Relaxed structures from a DFT study of these cases:
- an O vacancy with added H near the interface of monoclinic HfO2(001) on amorphous SiO2
- an O vacancy near the interface of monoclinic HfO2(001) on amorphous SiO2

They can include metastable forms and reference structures, such as a clean host or a free molecule. Learned potentials proposed many of the starting structures, and made any amorphous part.

A periodic cell (HHf50O177Si39, charge +2, net moment 1 μB), relaxed in r2SCAN:
267
Lattice="11.4649 0 0 0.1224 11.5557 0 0 0 26.6217" pbc="T T T"
O 10.72 1.766 0.033
O 0.562 4.112 0.139
O 2.877 8.657 0.133
O 7.939 8.78 0.061
O 1.314 6.741 0.236
O 3.557 11.309 0.226
O 6.387 6.055 0.404
O 9.529 5.279 0.515
O 0.556 9.31 0.524
O 7.365 0.276 0.588
O 2.86 2.326 0.623
Hf 5.671 11.132 0.761
Hf 9.915 8.995 0.971
Hf 7.586 4.589 1.089
Hf 9.077 0.8 1.331
Hf 0.793 2.242 1.306
Hf 3.207 6.827 1.255
Hf 6.746 7.667 1.529
Hf 11.494 5.574 1.64
Hf 2.358 10.101 1.602
O 8.236 2.705 1.675
Hf 4.532 3.163 1.672
O 1.22 0.327 1.789
O 5.839 9.514 1.835
O 3.595 4.939 1.86
O 10.607 7.353 2.019
O 5.325 1.359 2.284
O 10.07 10.662 2.384
O 0.886 3.781 2.616
O 7.8 6.003 2.56
O 3.186 8.332 2.635
O 10.775 1.742 2.711
O 6.194 3.994 2.674
O 8.501 8.588 2.671
O 1.657 6.285 2.811
O 3.883 10.841 2.817
O 8.095 0.54 3.208
O 10.343 5.124 3.277
O 5.781 7.397 3.344
O 1.192 9.738 3.29
O 3.448 2.817 3.369
Hf 7.151 2.274 3.612
Hf 9.426 6.966 3.739
Hf 0.269 11.548 3.677
Hf 2.528 4.63 3.831
Hf 4.858 9.238 3.759
Hf 3.938 0.939 4.093
Hf 8.629 10.256 4.061
Hf 10.818 3.329 4.201
Hf 6.293 5.611 4.222
Hf 1.692 7.954 4.217
O 1.895 0.727 4.426
O 6.627 9.954 4.428
O 8.81 3.024 4.462
O 4.283 5.317 4.521
O 11.182 7.539 4.585
O 5.851 1.299 4.964
O 10.507 10.524 5.032
O 1.271 3.608 5.162
O 8.193 5.914 5.158
O 3.622 8.218 5.175
O 11.11 1.445 5.325
O 6.567 3.756 5.332
O 2.017 6.06 5.424
O 8.906 8.38 5.355
O 4.372 10.684 5.354
O 3.572 1.953 5.945
O 8.244 11.281 5.867
O 10.453 4.341 5.983
O 5.916 6.604 6.018
O 1.323 8.959 5.958
Hf 1.554 1.694 6.328
Hf 6.265 10.928 6.308
Hf 8.435 4.033 6.371
Hf 3.895 6.329 6.415
Hf 10.794 8.597 6.378
Hf 9.855 0.386 6.721
Hf 5.287 2.718 6.72
Hf 7.668 7.324 6.82
Hf 3.096 9.629 6.788
Hf 0.727 5.032 6.854
O 8.927 2.206 7.108
O 4.347 4.505 7.143
O 6.691 9.108 7.099
O 2.113 11.409 7.053
O 11.284 6.836 7.248
O 6.178 1.016 7.631
O 10.844 10.251 7.649
O 1.625 3.31 7.738
O 8.543 5.618 7.783
O 3.981 7.923 7.783
O 0.064 1.257 7.945
O 4.753 10.489 7.945
O 6.978 3.598 7.977
O 9.313 8.171 8.025
O 2.417 5.883 8.05
O 8.775 0.052 8.5
O 4.27 2.415 8.545
O 1.986 9.275 8.526
O 11.128 4.686 8.643
O 6.632 7.011 8.673
Hf 7.882 1.853 8.914
Hf 1.062 11.089 8.903
Hf 3.305 4.183 9.008
Hf 5.64 8.79 8.974
Hf 10.2 6.502 9.104
Hf 4.67 0.579 9.305
Hf 0.138 2.862 9.403
Hf 9.352 9.808 9.385
Hf 7.07 5.185 9.463
Hf 2.472 7.533 9.496
O 2.675 0.243 9.672
O 7.364 9.52 9.729
O 9.605 2.42 9.856
O 5.066 4.871 9.87
O 0.505 7.072 9.942
O 6.564 0.83 10.249
O 11.239 10.11 10.216
O 2.007 3.16 10.321
O 8.945 5.367 10.409
O 4.416 7.721 10.402
O 7.308 3.279 10.533
O 5.112 10.222 10.53
O 0.432 0.975 10.553
O 2.81 5.593 10.659
O 9.662 7.922 10.71
O 4.292 1.606 11.078
O 2.098 8.822 11.124
O 8.948 10.949 11.135
O 11.231 3.834 11.27
O 6.69 6.093 11.506
Hf 2.287 1.2 11.556
Hf 9.193 3.605 11.608
Hf 7.035 10.457 11.622
Hf 4.683 5.901 11.665
Hf 0.093 8.242 11.731
Hf 6.103 2.185 11.811
Hf 3.845 9.455 11.932
Hf 10.731 11.523 11.86
Hf 1.534 4.575 12.063
Hf 8.372 7.014 12.39
O 7.493 8.748 12.361
O 3.012 11.132 12.355
O 4.982 3.847 12.508
O 1.44 6.881 12.613
O 10.981 9.821 12.728
O 9.618 1.65 12.8
O 7.194 0.661 12.887
O 2.521 2.878 12.867
O 7.586 3.064 13.049
O 4.006 7.679 13.003
O 0.692 0.664 13.146
O 9.32 4.928 13.092
O 10.442 7.063 13.149
O 5.445 10.504 13.109
O 3.255 5.378 13.302
O 4.764 1.588 13.618
Si 3.976 3.091 13.576
Si 2.704 6.881 13.622
Si 8.232 1.702 13.663
O 0.438 4.766 13.661
Si 10.556 5.585 13.933
Si 5.034 0.045 14.274
O 7.997 6.919 14.346
O 1.617 9.857 14.276
Si 0.853 11.324 14.489
O 3.852 3.501 15.088
O 2.325 7.438 15.094
O 3.937 11.026 15.121
O 10.808 11.057 15.069
O 8.2 1.694 15.283
O 6.143 0.271 15.412
O 8.986 9.107 15.43
O 10.381 5.445 15.527
Si 1.618 8.831 15.55
O 1.551 0.468 15.718
Si 8.178 7.714 15.726
O 11.528 8.649 15.92
Si 10.345 9.773 15.965
Si 6.886 1.424 16.255
O 6.738 8.066 16.345
Si 2.909 11.164 16.346
O 6.001 2.788 16.422
Si 4.605 3.627 16.503
O 4.769 5.216 16.746
O 2.408 9.649 16.721
O 8.928 6.916 16.953
Si 10.18 5.899 17.06
O 10.153 10.264 17.475
O 3.437 0.377 17.599
O 3.566 3.033 17.578
O 11.502 6.657 17.606
O 4.537 7.793 17.568
O 7.193 0.846 17.733
Si 6.028 8.438 17.729
Si 4.147 6.238 17.851
O 6.2 10.024 17.939
O 2.558 6.085 17.979
O 9.981 4.671 18.14
Si 3.095 1.745 18.414
O 1.513 1.746 18.706
Si 1.163 6.385 18.721
Si 7.006 11.164 18.764
Si 10.035 10.567 19.042
O 6.631 7.763 19.089
O 4.86 5.79 19.235
O 10.755 0.347 19.369
O 8.447 10.709 19.377
Si 10.707 4.362 19.585
O 0.68 5.115 19.603
O 1.316 7.676 19.669
Si 0.359 1.464 19.811
O 3.966 1.79 19.764
O 10.96 2.815 19.945
O 10.724 9.371 19.906
Si 6.108 6.511 19.953
O 6.007 11.54 19.983
O 7.329 5.486 20.151
Si 0.697 8.899 20.49
O 1.795 10.106 20.458
Si 4.788 0.854 20.781
O 9.794 4.922 20.804
O 1.13 0.995 21.188
Si 8.307 5.063 21.362
O 5.517 6.934 21.423
O 3.631 0.005 21.586
Si 2.151 11.237 21.57
O 5.671 1.78 21.774
O 7.736 3.646 21.962
O 5.209 4.328 22.01
O 0.513 8.472 22.057
Si 6.255 3.136 22.391
Si 5.065 5.856 22.523
O 8.264 6.258 22.484
O 1.667 10.618 23.024
O 3.601 6.098 23.161
Si 0.731 9.322 23.406
O 6.028 5.978 23.832
Si 7.479 6.681 23.833
O 6.337 2.861 24.011
O 10.763 9.745 24.023
O 7.269 8.246 24.133
O 10.382 0.682 24.321
O 0.188 2.982 24.421
O 8.307 10.538 24.528
O 1.776 5.128 24.643
Si 3.334 5.354 24.562
O 1.372 8.403 24.596
O 4.037 3.92 24.667
O 10.72 5.388 24.787
Si 9.864 10.812 24.812
Si 5.204 2.917 25.132
Si 0.455 4.403 25.145
O 8.246 6.01 25.082
Si 11.404 1.578 25.153
Si 7.336 9.434 25.243
O 4.373 1.494 25.299
O 1.482 1.043 25.52
Si 9.693 6.174 25.738
O 5.943 10.097 25.692
O 3.932 6.189 25.882
H 4.923 6.122 26.015
O 10.226 7.647 26.038
Si 3.011 1.125 26.115
Si 1.37 8.258 26.194
O 9.947 10.793 26.445
O 5.798 3.331 26.602

A periodic cell (Hf50O177Si39, charge +2), relaxed in r2SCAN:
266
Lattice="11.4649 0 0 0.1224 11.5557 0 0 0 26.6217" pbc="T T T"
O 10.674 1.762 0.02
O 0.548 4.111 0.093
O 2.866 8.658 0.101
O 7.961 8.836 0.117
O 1.224 6.765 0.249
O 3.543 11.314 0.187
O 0.553 9.323 0.468
O 7.34 0.257 0.613
O 9.518 5.254 0.582
O 2.847 2.324 0.661
O 6.231 6.206 0.686
Hf 5.643 11.118 0.752
Hf 7.497 4.644 1.046
Hf 9.968 9.01 0.963
Hf 3.139 6.729 1.103
Hf 9.056 0.821 1.323
Hf 0.776 2.23 1.269
Hf 11.465 5.548 1.632
Hf 2.375 10.085 1.575
O 8.191 2.74 1.659
Hf 4.53 3.164 1.665
Hf 6.918 7.752 1.657
O 1.216 0.312 1.766
O 5.766 9.428 1.769
O 3.573 4.921 1.871
O 10.611 7.346 2.021
O 5.322 1.361 2.261
O 10.075 10.675 2.373
O 0.892 3.757 2.591
O 7.866 5.996 2.604
O 3.239 8.281 2.559
O 10.773 1.734 2.697
O 6.185 4.019 2.667
O 8.566 8.593 2.702
O 1.649 6.268 2.767
O 3.906 10.839 2.773
O 8.112 0.563 3.21
O 10.388 5.122 3.316
O 1.217 9.717 3.255
O 3.483 2.827 3.388
O 5.811 7.42 3.356
Hf 7.166 2.303 3.596
Hf 4.843 9.227 3.743
Hf 0.29 11.543 3.653
Hf 2.54 4.632 3.812
Hf 9.472 6.944 3.771
Hf 3.956 0.94 4.077
Hf 8.652 10.28 4.066
Hf 10.841 3.31 4.197
Hf 6.312 5.615 4.22
Hf 1.726 7.931 4.173
O 1.914 0.719 4.404
O 6.635 9.968 4.377
O 8.827 3.03 4.455
O 4.298 5.33 4.505
O 11.223 7.531 4.584
O 5.865 1.302 4.947
O 10.53 10.526 5.019
O 3.633 8.21 5.146
O 1.289 3.6 5.15
O 8.213 5.913 5.18
O 11.13 1.436 5.312
O 6.582 3.758 5.319
O 4.378 10.677 5.33
O 2.03 6.056 5.403
O 8.937 8.378 5.361
O 3.589 1.933 5.941
O 1.348 8.956 5.923
O 8.257 11.274 5.863
O 10.471 4.323 5.988
O 5.932 6.601 6.016
Hf 1.572 1.689 6.317
Hf 6.272 10.927 6.286
Hf 8.453 4.031 6.369
Hf 3.911 6.322 6.401
Hf 10.828 8.593 6.372
Hf 9.875 0.383 6.717
Hf 5.302 2.712 6.707
Hf 0.743 5.025 6.845
Hf 7.689 7.322 6.821
Hf 3.102 9.624 6.771
O 2.122 11.403 7.041
O 8.94 2.197 7.099
O 4.357 4.498 7.127
O 6.702 9.108 7.077
O 11.301 6.83 7.242
O 6.193 1.008 7.614
O 10.861 10.247 7.639
O 1.641 3.302 7.728
O 8.559 5.612 7.787
O 3.992 7.922 7.763
O 0.077 1.252 7.936
O 4.764 10.489 7.926
O 6.991 3.593 7.966
O 2.433 5.878 8.038
O 9.331 8.165 8.027
O 8.792 0.047 8.493
O 4.289 2.413 8.536
O 1.992 9.267 8.508
O 11.149 4.683 8.639
O 6.646 7.011 8.667
Hf 7.894 1.848 8.906
Hf 1.073 11.083 8.896
Hf 3.318 4.178 9
Hf 5.649 8.789 8.96
Hf 10.212 6.495 9.103
Hf 4.681 0.575 9.293
Hf 0.15 2.858 9.397
Hf 9.363 9.803 9.38
Hf 7.084 5.183 9.458
Hf 2.481 7.528 9.486
O 2.687 0.241 9.66
O 7.373 9.517 9.719
O 9.616 2.417 9.847
O 5.078 4.871 9.861
O 0.516 7.068 9.937
O 6.575 0.827 10.238
O 11.249 10.107 10.207
O 2.019 3.157 10.313
O 8.958 5.356 10.4
O 4.425 7.719 10.389
O 0.444 0.971 10.545
O 7.317 3.275 10.524
O 5.12 10.22 10.515
O 2.82 5.589 10.65
O 9.673 7.911 10.716
O 4.302 1.599 11.069
O 2.106 8.817 11.113
O 8.957 10.943 11.13
O 11.242 3.828 11.266
Hf 2.297 1.2 11.549
O 6.702 6.091 11.505
Hf 9.202 3.602 11.602
Hf 7.042 10.455 11.613
Hf 4.692 5.899 11.657
Hf 0.099 8.233 11.73
Hf 6.112 2.182 11.802
Hf 3.852 9.452 11.92
Hf 10.742 11.52 11.854
Hf 1.541 4.575 12.062
O 3.016 11.127 12.342
Hf 8.379 7.015 12.407
O 7.496 8.748 12.358
O 4.992 3.846 12.496
O 1.448 6.871 12.601
O 10.991 9.816 12.719
O 9.627 1.645 12.791
O 7.202 0.658 12.876
O 2.532 2.878 12.861
O 7.595 3.06 13.04
O 4.009 7.68 12.997
O 0.704 0.664 13.138
O 9.324 4.93 13.085
O 5.448 10.506 13.098
O 10.451 7.061 13.167
O 3.265 5.377 13.294
O 4.774 1.59 13.613
Si 3.987 3.095 13.571
Si 2.708 6.879 13.616
Si 8.24 1.697 13.655
O 0.443 4.765 13.661
Si 10.557 5.575 13.942
Si 5.04 0.045 14.267
O 1.617 9.854 14.273
O 8.007 6.932 14.365
Si 0.86 11.325 14.483
O 3.869 3.517 15.08
O 2.314 7.434 15.085
O 3.941 11.033 15.115
O 10.81 11.067 15.05
O 8.208 1.687 15.275
O 6.155 0.261 15.402
O 8.986 9.13 15.429
O 10.358 5.402 15.532
Si 1.616 8.83 15.55
O 1.554 0.461 15.717
Si 8.202 7.728 15.745
O 11.527 8.669 15.936
Si 10.345 9.796 15.963
Si 6.894 1.416 16.247
Si 2.915 11.158 16.344
O 6.007 2.777 16.41
O 6.771 8.055 16.396
Si 4.615 3.619 16.502
O 2.425 9.64 16.713
O 4.796 5.201 16.772
O 8.994 6.952 16.96
Si 10.211 5.892 17.063
O 0.121 6.597 17.547
O 10.148 10.313 17.464
O 3.433 0.367 17.603
O 3.566 3.016 17.563
O 4.56 7.776 17.599
O 7.195 0.848 17.728
Si 6.041 8.445 17.766
Si 4.197 6.216 17.895
O 6.186 10.038 17.944
O 2.614 6.04 18.054
O 9.975 4.714 18.192
Si 3.088 1.74 18.411
O 1.505 1.746 18.703
Si 1.194 6.374 18.726
Si 6.999 11.175 18.768
Si 10.027 10.59 19.035
O 6.636 7.814 19.15
O 4.948 5.78 19.262
O 10.74 0.368 19.383
O 8.439 10.716 19.377
Si 10.705 4.389 19.635
O 0.672 5.151 19.648
O 1.317 7.705 19.621
Si 0.355 1.479 19.816
O 3.953 1.791 19.764
O 10.717 9.382 19.879
O 5.885 0.007 19.99
O 10.969 2.835 19.956
Si 6.137 6.556 20.023
O 7.394 5.591 20.263
O 1.784 10.12 20.443
Si 0.691 8.911 20.46
Si 4.774 0.862 20.788
O 9.809 4.912 20.884
O 1.126 1.004 21.192
Si 8.327 5.06 21.461
O 5.497 6.963 21.476
O 3.621 0.002 21.586
Si 2.14 11.24 21.566
O 5.635 1.79 21.796
O 7.706 3.628 21.962
O 5.177 4.351 21.994
O 0.499 8.47 22.022
Si 6.212 3.159 22.393
Si 5.011 5.867 22.553
O 8.304 6.162 22.68
O 1.649 10.609 23.014
O 3.549 6.12 23.163
Si 0.715 9.305 23.378
O 5.97 5.935 23.867
O 6.284 2.926 24.018
Si 7.42 6.594 23.964
O 10.752 9.714 24.017
O 7.282 8.17 24.242
O 10.373 0.649 24.301
O 0.081 2.969 24.385
O 1.652 5.098 24.48
O 8.298 10.502 24.52
Si 3.218 5.41 24.584
O 1.355 8.372 24.559
O 3.938 3.956 24.688
O 10.593 5.347 24.793
Si 9.855 10.786 24.799
Si 11.359 1.576 25.14
Si 5.152 3.02 25.136
Si 0.379 4.394 25.09
O 8.095 5.91 25.295
Si 7.338 9.419 25.275
O 4.385 1.558 25.356
O 1.46 1.111 25.545
O 5.942 10.099 25.69
Si 9.622 6.129 25.794
O 3.636 6.222 25.894
O 10.138 7.615 26.043
Si 3.004 1.157 26.122
Si 1.371 8.259 26.153
O 9.938 10.795 26.432
O 5.792 3.45 26.596

A periodic cell (Hf50O177Si39, charge +1, net moment 1 μB), relaxed in r2SCAN:
266
Lattice="11.4649 0 0 0.1224 11.5557 0 0 0 26.6217" pbc="T T T"
O 10.665 1.773 0.046
O 0.574 4.111 0.098
O 2.861 8.701 0.115
O 7.92 8.788 0.078
O 3.55 11.337 0.214
O 1.255 6.77 0.259
O 9.541 5.279 0.531
O 6.411 6.033 0.504
O 0.54 9.325 0.524
O 7.354 0.272 0.603
O 2.865 2.337 0.648
Hf 5.656 11.137 0.783
Hf 9.915 8.99 0.976
Hf 7.612 4.603 1.117
Hf 3.367 6.793 1.083
Hf 9.066 0.795 1.34
Hf 0.787 2.241 1.28
Hf 6.766 7.664 1.545
Hf 0.085 5.591 1.622
Hf 2.363 10.093 1.594
O 8.227 2.687 1.705
Hf 4.548 3.179 1.671
O 1.214 0.331 1.79
O 5.852 9.52 1.846
O 3.623 4.951 1.888
O 10.604 7.349 2.02
O 5.341 1.372 2.307
O 10.072 10.665 2.39
O 0.906 3.772 2.592
O 7.835 5.994 2.611
O 3.202 8.335 2.598
O 10.779 1.748 2.713
O 6.206 3.997 2.696
O 8.515 8.589 2.688
O 1.657 6.274 2.825
O 3.9 10.858 2.795
O 8.095 0.531 3.228
O 10.375 5.126 3.284
O 1.198 9.738 3.288
O 3.46 2.821 3.379
O 5.801 7.398 3.366
Hf 7.158 2.272 3.613
Hf 9.45 6.955 3.739
Hf 4.85 9.229 3.737
Hf 0.277 11.55 3.665
Hf 2.544 4.642 3.816
Hf 3.948 0.947 4.081
Hf 8.634 10.247 4.063
Hf 10.831 3.336 4.181
Hf 6.31 5.61 4.229
Hf 1.722 7.941 4.17
O 1.905 0.725 4.426
O 6.629 9.949 4.433
O 8.822 3.028 4.469
O 4.3 5.313 4.536
O 11.204 7.543 4.581
O 5.855 1.291 4.98
O 10.514 10.521 5.033
O 1.277 3.606 5.153
O 8.209 5.908 5.184
O 3.633 8.204 5.164
O 11.117 1.439 5.325
O 6.578 3.748 5.345
O 4.367 10.674 5.344
O 2.03 6.054 5.431
O 8.922 8.373 5.366
O 1.342 8.952 5.943
O 8.25 11.27 5.881
O 3.579 1.951 5.951
O 10.465 4.334 5.99
O 5.931 6.597 6.036
Hf 1.562 1.692 6.315
Hf 6.266 10.923 6.295
Hf 8.45 4.029 6.368
Hf 3.908 6.324 6.409
Hf 10.821 8.593 6.362
Hf 9.866 0.379 6.71
Hf 5.296 2.711 6.716
Hf 0.739 5.027 6.839
Hf 7.686 7.32 6.819
Hf 3.099 9.622 6.767
O 8.936 2.197 7.111
O 6.7 9.103 7.103
O 2.118 11.405 7.051
O 4.357 4.5 7.151
O 11.293 6.83 7.248
O 6.189 1.012 7.636
O 10.856 10.248 7.647
O 1.635 3.31 7.735
O 8.556 5.614 7.798
O 3.989 7.925 7.78
O 0.074 1.257 7.945
O 4.761 10.489 7.939
O 6.99 3.596 7.983
O 9.327 8.166 8.034
O 2.429 5.883 8.055
O 8.79 0.049 8.506
O 1.991 9.27 8.521
O 4.279 2.41 8.55
O 11.14 4.683 8.647
O 6.643 7.008 8.684
Hf 7.891 1.847 8.908
Hf 1.07 11.084 8.893
Hf 3.313 4.179 9.002
Hf 5.649 8.787 8.963
Hf 10.21 6.496 9.098
Hf 4.682 0.573 9.296
Hf 0.147 2.859 9.393
Hf 9.362 9.805 9.375
Hf 7.081 5.18 9.458
Hf 2.48 7.531 9.483
O 2.686 0.236 9.671
O 7.373 9.517 9.73
O 9.615 2.418 9.859
O 5.075 4.868 9.873
O 0.514 7.072 9.941
O 11.246 10.104 10.215
O 6.573 0.823 10.251
O 2.013 3.153 10.319
O 8.951 5.365 10.418
O 4.42 7.715 10.401
O 7.316 3.273 10.535
O 5.12 10.216 10.526
O 0.441 0.969 10.55
O 2.815 5.585 10.66
O 9.671 7.913 10.72
O 4.301 1.599 11.078
O 2.103 8.821 11.121
O 8.956 10.943 11.138
O 11.24 3.831 11.273
Hf 2.296 1.194 11.546
O 6.696 6.09 11.515
Hf 9.201 3.603 11.604
Hf 7.044 10.45 11.616
Hf 4.69 5.899 11.659
Hf 0.101 8.238 11.726
Hf 6.111 2.18 11.805
Hf 3.848 9.45 11.923
Hf 10.739 11.518 11.853
Hf 1.541 4.57 12.057
Hf 8.384 7.008 12.384
O 7.502 8.742 12.363
O 3.02 11.129 12.358
O 4.989 3.84 12.508
O 1.447 6.879 12.609
O 10.993 9.819 12.729
O 9.626 1.642 12.803
O 7.199 0.656 12.888
O 2.526 2.872 12.861
O 7.593 3.06 13.049
O 4.009 7.684 13.007
O 0.697 0.662 13.145
O 9.33 4.921 13.095
O 5.452 10.496 13.108
O 10.452 7.059 13.158
O 3.264 5.378 13.301
O 4.77 1.581 13.618
Si 3.981 3.082 13.57
Si 2.709 6.879 13.618
Si 8.237 1.697 13.661
O 0.451 4.766 13.664
Si 10.566 5.579 13.935
Si 5.038 0.038 14.269
O 8.008 6.918 14.349
O 1.619 9.853 14.278
Si 0.856 11.32 14.484
O 3.846 3.487 15.084
O 2.323 7.433 15.092
O 3.941 11.022 15.12
O 10.812 11.058 15.07
O 8.2 1.69 15.283
O 6.146 0.263 15.411
O 8.989 9.113 15.431
O 10.382 5.428 15.53
Si 1.62 8.827 15.55
O 1.554 0.463 15.715
Si 8.189 7.715 15.726
O 11.53 8.652 15.928
Si 10.348 9.777 15.968
Si 6.884 1.42 16.252
Si 2.912 11.159 16.343
O 5.997 2.782 16.416
O 6.752 8.06 16.355
Si 4.599 3.62 16.496
O 4.76 5.21 16.732
O 2.415 9.644 16.72
O 8.95 6.925 16.953
Si 10.193 5.896 17.061
O 10.153 10.273 17.477
O 3.435 0.373 17.597
O 3.562 3.028 17.575
O 11.528 6.641 17.591
O 4.545 7.785 17.566
O 7.188 0.847 17.732
Si 6.034 8.436 17.735
Si 4.162 6.229 17.854
O 6.196 10.026 17.934
O 2.575 6.077 18.006
O 9.981 4.684 18.157
Si 3.091 1.741 18.413
O 1.508 1.741 18.703
Si 1.172 6.385 18.729
Si 6.998 11.165 18.765
Si 10.031 10.574 19.044
O 6.631 7.775 19.1
O 4.9 5.773 19.218
O 10.746 0.356 19.372
O 8.441 10.712 19.374
Si 10.703 4.373 19.606
O 0.675 5.128 19.619
O 1.311 7.69 19.658
Si 0.357 1.469 19.815
O 3.959 1.787 19.762
O 10.963 2.822 19.946
O 10.72 9.378 19.906
Si 6.117 6.518 19.969
O 5.998 11.54 19.982
O 7.356 5.519 20.173
Si 0.694 8.905 20.494
O 1.79 10.113 20.46
Si 4.783 0.86 20.788
O 9.794 4.918 20.83
O 1.126 0.998 21.19
Si 8.308 5.078 21.399
O 5.496 6.938 21.419
O 3.624 0.009 21.589
Si 2.144 11.239 21.58
O 5.67 1.789 21.766
O 7.715 3.661 21.972
O 5.179 4.334 21.977
O 0.508 8.474 22.055
Si 6.226 3.159 22.394
Si 5.029 5.858 22.525
O 8.281 6.264 22.526
O 1.651 10.619 23.028
O 3.572 6.125 23.136
Si 0.713 9.319 23.413
O 6.021 5.946 23.804
Si 7.451 6.664 23.865
O 6.292 2.886 24.007
O 10.736 9.743 24.004
O 7.237 8.231 24.161
O 10.35 0.666 24.328
O 0.076 2.977 24.404
O 1.71 5.058 24.472
O 8.281 10.521 24.532
Si 3.262 5.423 24.57
O 1.341 8.405 24.603
O 4.011 3.991 24.674
O 10.682 5.401 24.784
Si 9.837 10.795 24.816
Si 5.149 2.971 25.123
Si 0.421 4.402 25.099
O 8.206 5.996 25.125
O 4.306 1.543 25.246
Si 11.342 1.589 25.167
Si 7.308 9.426 25.262
O 1.435 1.105 25.573
O 5.923 10.111 25.707
Si 9.668 6.175 25.753
O 3.686 6.269 25.848
O 10.177 7.659 26.036
Si 2.993 1.156 26.117
Si 1.362 8.262 26.205
O 9.93 10.784 26.445
O 5.774 3.304 26.602
